At the r2SCAN+rVV10 level, a V_O^{×} center (3-fold site) in Ni2CaP2O8 in R-3 (calculated in a cell of 52 atoms) shows a theoretical widest DOS gap near the Fermi level EF of 2.380 eV and a theoretical occupied-unoccupied gap of 2.380 eV.
At the DFT (PBEsol) level, AgCu2LiO4 in Pmm2 shows a near-Fermi-level density of states (DOS, window half-width ≈ 0.4 eV) of 0.422 states/eV per atom and a largest normal-mode wavenumber at the simulation cell's Brillouin-zone center of 568.5 cm⁻¹.
At the vdW-DF2 level, Ga substituting for Sn (site 3 of 6) in AuCuSn2 in P1 (1 in 12) shows a near-Fermi-level density of states (DOS, window half-width ≈ 0.4 eV) of 0.354 states/eV per atom.
According to vdW-DF, the (010) face of PdV4 in Fmmm (slab thickness = 4.2 Å) has a vacuum work function of 4.3 eV.
At the DFT (PBEsol) level, a V_Sn^{×} center (next to 3 Ge and 1 Sn) in Sn2Ge5 in P-1 (calculated in a cell of 28 atoms) shows a near-Fermi-level density of states (DOS, window half-width ≈ 0.4 eV) of 0.258 states/eV per atom.
At the PBEsol+DMFT level, Ni5Fe3 in Cmmm shows a long-time d-shell moment in the paramagnet (maximum over sites) of 2.405 μ_B and a maximum instantaneous local moment of a d shell of 2.675 μ_B.
At the HSE06 hybrid DFT level, an Au_Ni center in Al5NiIrRu3 in P4mm (1 out of 4) shows a near-Fermi-level density of states (DOS, window half-width ≈ 0.4 eV) of 0.274 states/eV per atom.
According to vdW-DF-cx, OsO2BrCl in Fmm2 (remark: doubtful: the average over energy may be far from the value at the Fermi level itself, and can even change the other way) has a near-Fermi-level density of states (DOS, window half-width ≈ 0.4 eV) of 0.669 states/eV per atom.
According to PET-OMAD-S (machine-learned potential), CuIr8 in I4/mmm has an average volume per atom of 14 Å³/atom.
At the r2SCAN+D3(BJ)-ATM level, a neutral Ti vacancy in MgLu2TiO6 in P21/c (40-atom cell, from the pure elements) shows a defect formation energy of 16.1 eV.
According to r2SCAN meta-GGA, a V_Nb^{×} center (site 2 of 5) in PtFeNb14 in P4/mmm (vs. pure elements, 32 atoms/cell) (remark: doubtful: the cells may be in different spin or electronic states, so their differences needn't come from the stated change) has a defect formation energy of 2.0 eV.
At the MS2 level, a Cd_Mg center (7-fold site) in Sn3Mg6Ba2 in P31m (1 out of 18) shows a near-Fermi-level density of states (DOS, window half-width ≈ 0.4 eV) of 0.350 states/eV per atom.
According to HSE12s, CoZrMg in Cmcm has a near-Fermi-level density of states (DOS, window half-width ≈ 0.4 eV) of 0.414 states/eV per atom.
At the HSE06 hybrid DFT level, the (110) face of Ni3PdB2 in Fmm2 (slab thickness = 5.6 Å) shows a vacuum work function of 4.9 eV.
According to HSE06 hybrid DFT, the (100) surface of V8Au in I4/mmm (4.4 Å film) has a theoretical bandgap of 0.0 eV.
At the PBEsol+DMFT level, the (100) face of AlMn2Si in I4/mmm (slab thickness = 3.7 Å) shows a theoretical bandgap of 0.0 eV.